First-principles data

| compound | symmetry | case | functional | remark | formation energy [eV per atom] | experimental value |
|---|---|---|---|---|---|---|
| hexagonal BaLa2V5 | No. 194 | - | PBE | - | 0.6 | - |
| hexagonal VN | No. 189 | - | LDA | doubtful: it includes the strain energy of another functional's geometry | -1.6 | VN (B1, Fm-3m): formation enthalpy -217.3 kJ/mol, or -1.126 eV/atom |
| monoclinic PtNi3Ge4 | No. 6 | - | PBEsol | - | -0.4 | - |
| monoclinic SnGe3O7 | No. 5 | - | PBEsol | - | -1.6 | - |
| rhombohedral ordered GaP0.6Sb0.4 | No. 160 | - | SCAN | - | -0.2 | - |
| orthorhombic NbWVSi6 | No. 42 | - | MACE-MPA-0 (machine-learned potential) | - | -0.4 | - |
| rhombohedral MgCoO2 | No. 166 | - | r2SCAN | doubtful: it includes the strain energy of another functional's geometry | -2.0 | - |
| monoclinic WMo2N3 | No. 8 | - | PET-OMAD-S (machine-learned potential) | - | -0.6 | - |
| trigonal ScYAlN3 | No. 156 | - | PET-MAD-S 1.6 (machine-learned potential) | - | -1.7 | - |
| rhombohedral Nb5Al2C3 | No. 166 | - | PBE | doubtful: it includes the strain energy of another functional's geometry | -0.6 | - |
| Au2Ga | I4/mmm | - | LAK | - | 0.0 | - |
| Ti2S3Te | P3m1 | - | LDA | doubtful: it includes the strain energy of another functional's geometry | -1.1 | - |
| cubic Sb2Sn2O7 | No. 227 | - | PBEsol | - | -1.4 | - |
| rhombohedral AgAlS2 | No. 160 | - | r2SCAN | doubtful: it includes the strain energy of another functional's geometry | -0.8 | - |
| rhombohedral PbZnSeTe | No. 160 | - | PBE | - | -0.4 | - |
| LiOsSi2O6 | Fm-3m | - | r2SCAN | - | -0.7 | - |
| cubic Co2NiSn | No. 225 | - | PBEsol | - | 0.0 | - |
| cubic Hf3Sn | No. 225 | - | PET-OMat-S (machine-learned potential) | - | 0.0 | - |
| hexagonal BaScIr6Si4 | No. 191 | - | PBEsol | - | -0.7 | - |
| cubic perovskite SrNbO3 | Pm-3m | - | PBEsol | - | -3.0 | - |
| orthorhombic NbW3Se8 | No. 44 | - | LDA | doubtful: it includes the strain energy of another functional's geometry | -0.6 | - |
| ZrNbN2 | R-3m | - | r2SCAN | - | -1.6 | - |
| orthorhombic Hf2CoRu2Si4 | No. 44 | - | PBEsol | - | -0.5 | - |
| orthorhombic Cs2Se5 | No. 19 | - | PBEsol+D3(BJ) | doubtful: it includes the strain energy of another functional's geometry | -0.5 | - |
| trigonal ZrTiMo4N6 | No. 164 | - | PET-OMAD-S (machine-learned potential) | - | -0.9 | - |
| cubic RbCaBr3 | No. 221 | - | SevenNet-0 (machine-learned potential) | - | -2.1 | - |
| tetragonal NaFeCrO4 | No. 95 | - | PBE+U | - | -1.8 | - |
| trigonal Pt3SSe5 | No. 156 | - | rVV10 | doubtful: it includes the strain energy of another functional's geometry | -0.4 | - |
| tetragonal Sr2MnVO6 | No. 123 | - | PBEsol | - | -2.6 | - |
| tetragonal Ti2RhAl | No. 123 | - | PET-OMat-S (machine-learned potential) | - | -0.5 | - |
| GaTe | - | 2D slab | PBEsol | - | -0.3 | - |
| tetragonal Pb2ZrTiO6 | No. 99 | - | PW91 | - | -2.5 | - |